Task: estimate the DFT (r2SCAN) result for an O atom (bonded to 2 Ga and 1 Zn at 1.87 to 2.00 Å) in amorphous phase of InGaZnO$_4$ (270 K/ps quench) (non-defective cell, melt-quench realization 3) (remark: such values missed their lab check; a learned potential made the glass).
Answer: NQCC C_Q for ¹⁷O 5.58 MHz and η$_Q$ 0.29